Calculated properties

When the reaction H2* + F* → HF* + H* on Mo(110) precovered with 7.1 F per nm² (1.12 nm² cell) is calculated with optB88-vdW//rev-vdW-DF2 (remark: the same calculation in rev-vdW-DF2 missed its lab check on clean surfaces' barriers; the layer rearranges into a higher form than its reference, and a lower one may exist; an adsorbed state may be short-lived), the reverse barrier referenced to the products adsorbed separately is 0.39 eV. When the dissociation of adsorbed BH$_3$ to adsorbed BH$_2$ and H on Rh(111) with 1.3 preadsorbed acetylacetonate ligands per nm² (1.57 nm² cell, acac: acetylacetonate) is calculated with rev-vdW-DF2 (remark: this method missed its lab check on clean surfaces' barriers; a bond is so stretched that an adsorbate may be little more than its pieces), the reverse barrier referenced to the products adsorbed separately is 0.23 eV.